Simulation summary

a free-standing (011) film of 8 cation layers cut from polar orthorhombic (Pca21) HfO2, polar axis c, with 1 × (3 O replaced by 2 N) on each face per 37 Å² cell by r2SCAN+rVV10 (remark: not checked against measurements) => average bond length of 2-fold coordinated O at the positive polar surface 2.02 Å, mean Bader partial charge on oxygen atoms bridging 2 cations at the face toward which the polarization points -1.32 e
isolated slab of 6 cation layers cleaved from bulk rutile SnO2 (P42/mnm) along the (100) plane, 2×1 surface supercell (30 Å²), each surface carrying 1 additional O as peroxo species by r2SCAN+rVV10 (remark: not checked against measurements) => ⟨M–O⟩ bond length of 2-coordinated surface O atoms 1.98 Å, mean Bader charge q_B of μ_2-O at the surface -1.15 e, ⟨M–O⟩ bond length of 3-coordinated surface O atoms 2.08 Å, mean Bader charge q_B of μ_3-O at the surface -1.27 e, mean bond length of peroxide O bound to 1 cation (at the surface) 2.02 Å, mean Bader charge of peroxide O bound to 1 cation (at the surface) -0.58 e
a free-standing (211) film of 5 cation layers cut from antipolar orthorhombic (Pbca) Hf0.5Zr0.5O2, indexed on a 10.0 × 5.2 × 5.1 Å cell, Hf and Zr in alternate planes, in-plane lattice relaxed, with areas as cut, bare by r2SCAN+rVV10 (remark: not checked against measurements) => mean bond distance from O to its 2 nearest-neighbor cations at the surface where the vacuum level is higher 1.99 Å, mean Bader charge on O atoms coordinated to 2 cations on the higher-vacuum-level face -1.25 e, mean bond distance from O to its 3 nearest-neighbor cations at the surface where the vacuum level is higher 2.15 Å, mean Bader charge on O atoms coordinated to 3 cations on the higher-vacuum-level face -1.34 e, mean bond distance from O to its 4 nearest-neighbor cations at the surface where the vacuum level is higher 2.17 Å, mean Bader charge on O atoms coordinated to 4 cations on the higher-vacuum-level face -1.34 e